Computed values

wurtzite SiGe (space group P63mc) / WC / theoretical band gap: 0.36 eV; vs measured: Si0.5Ge0.5 (alloy, amorphous): optical gap = 1.45 eV (film, hydrogenated a-Si,Ge:H, about 50 at.% Ge, glow discharge, Tauc plot)
orthorhombic CN4Si2 (space group Aea2, #41), ε_biax = +1% in the (001) plane / GFN1-xTB (tight binding) / theoretical band gap: 3.77 eV
tetragonal KNb2O6Sc (space group P4/mmm, #123) / DFT (PBEsol) / theoretical band gap: 0.00 eV
monoclinic Ag4Ga4SSe7 (space group Pm, #6), at the lattice parameters of In4Ga4SSe7 / rev-vdW-DF2 / theoretical band gap: 0.00 eV
orthorhombic GeSi7 (space group Amm2, #38), at p = 1.5 GPa / DFT (PBEsol) / theoretical band gap: 0.35 eV
GeSc2Te4, sheet / SCAN / theoretical band gap: 0.99 eV
orthorhombic Pb3STe2 (space group Cmmm, #65) / r2SCAN+rVV10 / theoretical band gap: 0.21 eV
InBSb2 (space group P-4m2), -2% biaxial strain in the (001) plane / DFT (PBE) / theoretical band gap: 0.00 eV